## lithium tin antimonide LiSnSb (space group F4̄3m, cubic), wavelength: 250, thickness: 10
PBEsol results
absolute reflectance anisotropy between polarizations at 250 nm: 0 points